ScGaO₃ in R32 / DFT-PBE / a-axis lattice constant: 5.210 angstrom / c-axis length: 14.11 angstrom / volumetric mass density: 4.885 g/cm³ / avg. NN distance r_NN: 2.016 angstrom / minimum first-shell coordination distance d_min of Sc: 2.044 angstrom / largest Sc–ligand distance in the first coordination shell: 2.223 angstrom